Computed values

one Se atom on free-standing graphene with a four-atom hole (one C and its three neighbours); rev-vdW-DF2 on r²SCAN+rVV10 geometries (remark: r2SCAN+rVV10 missed the one such barrier measured; bonds of the sheet break open; partly strain, at r2SCAN+rVV10's lattice constant); saddle-point energy for passage through the sheet relative to the isolated atom: -3.00 eV
alpha-cristobalite SiO2 (101) surface carrying 4.9 × 10¹⁴ single silanols/cm², band of the O-H stretch of weakly hydrogen-bonded OH bonded to Si (the lower in wavenumber of 2 such; one mode per cell) at the reacting site before the step O-SiMe3* + SiCl4 → O-SiCl3* + SiMe3Cl (earlier: SiMe3(NMe2) binds at O-H and loses NMe2 as HNMe2), 1.6 nm² supercell; PBEsol (remark: not checked against measurements); out-of-plane IR intensity per cell: 11 km/mol
amorphous La2Si2O7, one Kr atom, at one cell's lowest site, centred 2.61 Å from the nearest atom of the undisturbed glass, closest contact Kr to O 2.85 Å; rev-vdW-DF2 on r²SCAN+rVV10 geometries (remark: not checked against measurements; a learned potential made the glass); solution energy (relative to the free gas, negative if bound): 0.48 eV
step SiF(NH2)2(N(SiH3)2) + H2O2 → SiF(NH2)2(OOH) + SiH3(NHSiH3) in aqueous medium, 1 mol dm⁻³ in pure water, undissociated forms, no explicit solvent; r²SCAN-D4/SMD//B3LYP-D4 (remark: checked against only a few measurements); G(products) − G(reactants) at 25 °C: -23.1 kJ/mol
O interstitial near the amorphous Al2O3/amorphous In3GaZn2O8 interface, 1.5 Å inside a-Al2O3 from interface 2, coordinated by 2 O (q = +2) or by 2 Al and 1 Ga (q = -2); HISS (remark: one site in one model; its depth differs with its charge; the same calculation in HSE06 missed its lab check); E(+1/0) − E_V, with E_V of amorphous In3GaZn2O8: 1.35 eV
oxygen vacancy (V_O) in the vicinity of the SiO2/GaN(1-100) interface, 2-coordinated site (all Si) in amorphous SiO2, 5.4 Å away from interface 1; HSE06 (remark: one site in one model); net spin polarization N↑ − N↓ in charge state +2: 0.00 μ_B; shortest Si···Si separation across the vacancy, charge state +2: 4.42 angstrom
amorphous oxide with a metal composition of In:Ga:Zn = 3:1:1, hydroxyl's O at interstitial H (charge -1; with two electrons trapped on metals); HSE06 on r²SCAN geometries (remark: such values missed their lab check; a learned potential made the glass; most sites may ionize in a larger cell; some sites aren't minima in HSE06; most sites include a lasting rearrangement of the glass; most sites are probably less stable than at charge +1); ¹⁷O NMR quadrupolar coupling magnitude abs(C_Q), averaged over 33 sites: 5.52 MHz; minimum magnitude of the ¹⁷O quadrupolar coupling constant C_Q over 33 sites: 2.89 MHz; highest absolute value of C_Q(¹⁷O) across 33 sites: 7.64 MHz; 1σ width of the distribution of oxygen-17 quadrupolar coupling (C_Q) magnitudes over 33 sites: 1.25 MHz; site-averaged ¹⁷O quadrupolar coupling magnitude abs(C_Q) over 9 sites bonded to 2 In: 5.92 MHz; mean magnitude of the ¹⁷O quadrupolar coupling constant C_Q over the 10 sites coordinated by 2 In and 1 Zn: 5.37 MHz
a shorted capacitor of polar (Pca21) HfO2 (001) between NiSi2(110) electrodes, 8 cation planes thick, fluorite-type NiSi2 strained to fit the film, abrupt single-domain model, polarization counted from cubic fluorite, polarized from bottom to top, with one O moved from the film's outermost layer into the electrode at the top interface, one per 79 Å², neutral cell, planes counted from the interface that the polarization points away from; r²SCAN+rVV10 (remark: not checked against measurements); average cation charge from Bader analysis in cation layer 1: 2.53 e; average cation charge from Bader analysis in cation layer 2: 2.65 e; average cation charge from Bader analysis in cation layer 3: 2.65 e; average cation charge from Bader analysis in cation layer 4: 2.65 e; average cation charge from Bader analysis in cation layer 5: 2.66 e; average cation charge from Bader analysis in cation layer 6: 2.66 e
interstitial Si near the interface of SiO2 on Si3N4, 6.6 Å into the amorphous Si3N4 from interface 2, bonded to 4 N at charge +4, bonded to 1 H + 2 N + 1 Si at charge -2; HSE06 (remark: one site in one model; its rebonding leaves an atom further out short of a bond; the defect moves or rebonds away from this site; not converged with the cell's size; this method missed its lab check; includes rebonding); ΔQ between the relaxed geometries of charge states +2 and 0: 8.9 amu^½ Å
the reaction Ni(CH2CHCH2)(Cp)* → Ni(Cp)* + CH2CHCH2* on Ni/Si-terminated NiSi(111) precovered with 1.7 CH2CHCH2 per nm², 1.16 nm² cell; harmonic transition-state theory on RPBE//rev-vdW-DF2 (remark: only an estimate, as no saddle converged; may be too fast, as any rise to the separated fragments isn't counted); log10 of the forward rate constant in s⁻¹ at 200 °C: 9.4; log10 of the forward rate constant in s⁻¹ at 300 °C: 10.1; log10 of the forward rate constant in s⁻¹ at 400 °C: 10.6; log10 γ (reaction probability per gas-phase collision with the surface, no blocking by the layer, 300 °C): -5.8
polar Pca2₁ Hf0.5Zr0.5O2 containing Y on 12.5% of cation sites together with compensating O-site vacancies on 3.12% of O sites, (111) epitaxial film, +2% biaxial strain, alloy modeled by one Hf14Zr14Y4O62 SQS, polarization reversal of 32 formula units along the lowest path found without constraints; HSE06 on r²SCAN+rVV10 geometries (remark: not checked against measurements; the polar phase is strongly distorted); switching barrier E_b: 47.5 meV per formula unit
C (Fd-3m, No. 227), complex of germanium on a lattice site and an interstitial hydrogen atom, charge +1, C1 symmetry, local vibrational mode: the highest of 2, an asymmetric C-H-C stretch; PBEsol at r²SCAN's lattice (remark: rough, as the stretch pulls hard on its neighbours); harmonic mode frequency ω (96-site supercell, Brillouin zone sampled at one point): 2837 cm⁻¹